Compound & System & Functional & Remark & Product-complex free energy at 25 °C, referenced to the free reactants [kJ/mol] \\
\hline
Si-O acid hydrolysis step in wet etching of Ti silicate with aqueous H$_3$O⁺ (cluster model SiF$_3$-OTi(OH)$_3$) & plus 3 explicit H2O, etchant conc. 1 M, proceeding associatively & r²SCAN-D4/SMD//B3LYP-D4 & this method missed its lab check; includes the metal's uptake of water; the metal may hold too few waters; forms with a further bridge, which can be much lower, were left out & 17.8 \\
the aqueous cleavage of the Si-Si bond of SiH2-Si on an edge of a ten-atom cage cut from silicon and capped with H, as on a (100) face (a cluster model of silicon) by F⁻ with NH4⁺ & 3 further explicit waters, etchant at 1 mol/L, its parts already together, associative path & PBE0-D3(BJ)/SMD//B3LYP-D4 & this method missed its lab check & 7.6 \\
the aqueous cleavage of the Si-Si bond of SiF3-SiH2OH (a cluster model of silicon) by OH⁻ & 3 further explicit waters, etchant at 1 mol/L, associative path & r²SCAN-D4/SMD//B3LYP-D4 & this method missed its lab check & -192.9 \\
breaking of the Si-O bond in a cluster model of SiO$_2$, Si(OH)F$_2$-OSiH$_3$, by H$_3$PO$_4$ with H$_3$O⁺ participation in the aqueous phase & with 3 extra water molecules treated explicitly, 1 mol L⁻¹ preassembled etchant, via an associative pathway & r²SCAN-D4/SMD//B3LYP-D4 & this method missed its lab check & 42.3 \\
the aqueous cleavage of the Si-N bond of Si(OH)3-N(SiH3)2 (a cluster model of silicon nitride) by water (helped by H2SO4) & 3 further explicit waters, etchant at 1 mol/L, its parts already together, associative path & PBE0-D3(BJ)/SMD//B3LYP-D4 & this method missed its lab check & -11.1 \\
Si-H scission in SiH$_2$(CH$_3$)-H, a cluster model of hydrogen-rich SiC or SiCO, by OH⁻ in water & plus 3 explicit H2O, etchant conc. 1 M, proceeding associatively & LC-ωPBE-D3(BJ)/SMD//B3LYP-D4 & this method missed its lab check & -67.0 \\
Sn-O bond breaking by aqueous H$_2$O$_2$ in the Sn(OH)$_3$-OSi(OH)$_3$ cluster model of Sn silicate without splitting the etchant's O-O bond & extra explicit waters: 3, etchant: 1 M, path: new group binds to the metal first & ωB97M-V/SMD//B3LYP-D4 & this method missed its lab check; includes the metal's uptake of water; the metal may hold too few waters; forms with a further bridge, which can be much lower, were left out & -19.6 \\
the aqueous cleavage of the Si-O bond of Si(OH)F2-OH by H2F3⁻ & 3 further explicit waters, etchant at 1 mol/L, associative path & ωB97M-V/SMD//B3LYP-D4 & this method missed its lab check & -62.3 \\